First-principles data

| formula | space group | case | method | remark | equilibrium activation energy for diffusion by the Ta vacancy mechanism, relative to its most stable site (Ta-rich limit) [eV] | equilibrium E_a for Ta-vacancy-assisted diffusion from the ground-state site, N-rich [eV] |
|---|---|---|---|---|---|---|
| TaN | P-6m2 | dissolved Sc, rich limits set by the pure elements or spontaneous vacancies, ignoring other compounds | r2SCAN meta-GGA | this method missed its lab check | 6.96 | 4.30 |